r2SCAN meta-GGA predicts that the fcc Cu Σ27(115)[11̄0] symmetric tilt grain boundary with a solute Mo atom (one solute atom per 1.00 nm²) (remark: not checked against measurements) has a ΔE_seg,FS from substitutional bulk Cu, minimum-energy site on either fracture surface, negative if bound of -0.19 eV.